Computed values

At the PBEsol level, La1 N1 O4(110) surface (space group No. 141) (slab thickness = 10.0 Å) (remark: doubtful: it includes the strain energy of another functional's geometry) shows an E_surf of 0.58 J/m^2.
According to PW91, CaF2-type platinum dialuminide(110) surface (slab thickness = 10.5 Å) (remark: doubtful: it includes the strain energy of another functional's geometry) has an E_surf of 1.31 J/m^2.
At the PET-OMat-S (machine-learned potential) level, ordered Zr0.5Ti0.5Si(100) surface (space group No. 31) (slab thickness = 7.5 Å) shows an E_surf of 1.81 J/m^2.
According to PET-MAD-S 1.6 (machine-learned potential), As2 Ga3 Sb1(100) surface (space group No. 119) (slab thickness = 4.1 Å) has an E_surf of 0.52 J/m^2.
According to Vashishta (force field), the (0001) surface of alpha-quartz SiO2 (space group P3221) (7.3 Å film) has an E_surf of 0.35 J/m^2. Experiment gives SiO2 (quartz, P3121) a mean surface energy of 0.78 J/m² (powder).
At the AM05 level, the (110) surface of Zr2CN (space group P4/mmm) (11.6 Å film) (remark: doubtful: it includes the strain energy of another functional's geometry) shows an E_surf of 1.68 J/m^2.
At the PBE level, ruthenium metal(0001) surface (slab thickness = 6.4 Å) shows an E_surf of 2.54 J/m^2.
According to PBE, As1 Ga1 In2 P2(010) surface (space group No. 44) (slab thickness = 6.2 Å) has an E_surf of 0.61 J/m^2.